{"formula": "Ca₂HgSe₄Zn", "sg": "R3m, No. 160", "xc": "HSE06", "V/N [Å³/atom]": 30.6}
{"formula": "AlCo₂Sc₂", "sg": "Immm, No. 71", "xc": "TASK", "density of electronic states g(E) within roughly 0.2 eV on either side of the Fermi level [states/eV per atom]": 0.726}